Simulation summary

| crystal | case | method | remark | result |
|---|---|---|---|---|
| H$_2$ on O-precovered Ru(10$\bar{1}$5) (8.9 O/nm²) | 1.35 nm² of surface per periodic cell | rev-vdW-DF2 | the search may have missed a lower arrangement of the layer | net charge of the adsorbed species by Bader analysis 0.06 e; adsorption-induced work function shift Δφ -0.16 eV; highest adsorbate normal-mode frequency (harmonic approximation) 3295 cm-1 |
| amorphous SiO$_2$ with 4.1 × 10¹⁴ F atoms/cm² | etch step (*O)2SiF2 + HF(g) + NH3(g) → (*O)SiF3 + *OH + NH3(g) (HF breaking the Si-O back bond, with NH3 as the proton's relay), fourfold-coordinated Si, initially 1.56/1.58 Å from its F neighbors and 1.60/1.61 Å from its O neighbors, 1.61 Å bond dissociates, 1.45 nm² simulation cell | r2SCAN+rVV10 | one patch of a glass that a learned potential made; one site of one small amorphous model; the surface is metastable, as it has a lower form | zero-point energy correction to the reaction energy from separated reactants to separated products 0.08 eV |
| amorphous InGaZnO4 | In atom (bonded to 5 O; to 6 O without the defect; 3.78 Å from the defect) at interstitial H (charge -1; as a hydroxyl; nearest metals Zn at 2.4 Å, Ga at 2.5 Å, Ga at 2.5 Å, In at 2.7 Å and Zn at 3.2 Å) | HSE06 on r2SCAN geometries | such values missed their lab check, which had only other elements; a learned potential made the glass; metals trap two of the electrons, and in HSE06 such forms are almost never as stable as charge +1; includes a lasting rearrangement of the glass; the sign means little, as η is near 1 | ¹¹⁵In nuclear quadrupole coupling constant (C_Q) 161 MHz |
| reaction MoO(Cp)* → MoO* + (Cp)* on Mo(111) | - | optB88-vdW//rev-vdW-DF2 | this method puts whole depositions too far uphill | reaction energy for separately adsorbed reactants and products -0.08 eV |
| m-HfO$_2$ | B in an interstitial position, charge -1, atom: B with 1 O at 1.41 Å and 3 Hf at 2.31 to 2.42 Å, part of the defect | r2SCAN ΔSCF | such values missed their lab check, which had only other elements | ΔE$_B$(B 1s) relative to B_Hf (q = -1) -4.35 eV; initial-state contribution to the B 1s core-level shift relative to substitutional B on the Hf site in charge state -1 -2.65 eV; core-hole screening contribution to the B 1s binding-energy shift with respect to substitutional B_Hf with charge -1 -1.70 eV |
| chlorine-covered silicon (110) surface | reaction GeH4(g) + Cl* → GeH3* + HCl(g) (exchange with a surface group; the two bonds swap partners) at a surface Si atom, cell cross-section 1.25 nm² parallel to the surface | RPBE//r2SCAN+rVV10 | not checked against measurements; includes the strain of a crowded layer | energy of adsorption before reaction, with negative values for bound states 0.08 eV; reaction energy ΔE, separated reactants → separated products 0.71 eV; reaction energy ΔE, separated reactants → adsorbed products (before desorption) 3.87 eV |